Computed values

alpha-cristobalite GaO₄P | DFT (r2SCAN) | bulk modulus: 19 GPa
rhombohedral Ac₂AgAs₂LiTe [No. 160] | r2SCAN+rVV10 | density: 7.02 g/cm3 | cohesive energy (E_coh): 4.32 eV atom⁻¹
hexagonal Fe₃Ti₄Zn₅ [No. 187] | DFT (r2SCAN) | volume: 14.2 Å³ per atom
hexagonal C₉Mo₆Re₂W [No. 189] | DFT (r2SCAN) | net magnetization: 0.00 μB/atom
Sr2CuNiCoFeN4 [P4mm] | DFT (r2SCAN) | density: 5.61 g/cm3 | energy above the lowest-energy combination of other phases: 52 meV atom⁻¹ | cohesive energy (E_coh): 4.46 eV atom⁻¹ | D(EF): 0.31 per eV per atom
orthorhombic Ca₁₈Li₄N₉Ni₅Pd₉ [No. 47] | DFT (r2SCAN) | heat of formation: -0.70 eV atom⁻¹
monoclinic ordered Bi₂Te₀.₅S₂.₅ [No. 14] | r2SCAN+rVV10 | volume: 27.9 Å³ per atom
tetragonal AsBaMn [No. 129] | DFT (r2SCAN) | heat of formation: -0.87 eV atom⁻¹
tetragonal Be₂CuGaSe₄ [No. 82] | DFT (r2SCAN) | bulk modulus: 75 GPa
cubic CMn₃V₃ [No. 227] | DFT (PBEsol) | density: 7.19 g/cm3 | energy above the lowest-energy combination of other phases: 74 meV atom⁻¹ | D(EF): 1.01 per eV per atom
triclinic MoSe₄ [No. 1] | r2SCAN+rVV10 | density: 5.77 g/cm3 | energy above the lowest-energy combination of other phases: 21 meV atom⁻¹ | cohesive energy (E_coh): 3.79 eV atom⁻¹
orthorhombic In₂O₃Si [No. 62] | DFT (r2SCAN) | volume: 19.0 Å³ per atom
MgMo2O4 [Ima2] | r2SCAN+U | density: 5.51 g/cm3
Ti3TaC [C2/m] | DFT (r2SCAN) | density: 7.39 g/cm3 | energy above the lowest-energy combination of other phases: 100 meV atom⁻¹ | cohesive energy (E_coh): 6.28 eV atom⁻¹ | D(EF): 1.02 per eV per atom
cubic AlCoMg₃Ni [No. 216] | DFT (r2SCAN) | net magnetization: 0.00 μB/atom
Al3BC3 [P63/mmc] | derived from diffusion Monte Carlo on cohesion (with LDA's fixed nodes) and from the RPA on formation and cohesion (on r2SCAN's orbitals) | RPA underbinding in the cohesive energy: 0.36 eV atom⁻¹